Task: estimate the RPBE on rescaled PBEsol geometries result for the titanium(III) nitride (331) surface [#225] (stepped surface vicinal to Ti-ended (111), unreconstructed, PBEsol ground-state edge termination at mid-range μ, 3-fold coordinated Ti as least-coordinated atom, 0.67 more N atoms per period than bulk and terraces) (remark: not checked against measurements).
Answer: workfunction 3.69 eV
Experimentally, TiN (Fm-3m) has a work function of 3.75 eV.

Q: What does DFT-r2SCAN give for cleavage through a sheet of F on Si sites in the (111) plane of cobalt disilicide [#225] (CaF2-type structure, F areal density 2.05 nm⁻² or 1 per 4 in-plane primitive cells, neutral supercell, cut between layers spaced 1.53 Å, Si outermost on both faces, F residing on the relaxed cleaved surface)?
A: The workfunction (of the face with F) is 5.14 eV.

Q: What does RPBE on rescaled PBEsol geometries give for the cobalt metal (30-31) surface [#194] (unreconstructed stepped surface, (10-10) terraces with closely spaced top two planes, PBEsol minimum-energy edge termination with 8-fold coordinated Co as its least coordinated atom) (remark: not checked against measurements)?
A: The workfunction is 4.53 eV.
In the lab, Co (phase not stated) shows a work function of 5 eV (clean surface in vacuum).

Q: What does DFT-r2SCAN give for cleavage through a sheet of interstitial B in the (111) plane of elemental rhodium [#225] (4.0 B atoms/nm² (1 per 4 primitive surface cells), charge-neutral supercell, cleaved between atomic layers 2.19 Å apart, B on the relaxed cleavage surface) (remark: r2SCAN probably overstates the clean faces' magnetism)?
A: The workfunction (of the face with B) is 5.48 eV.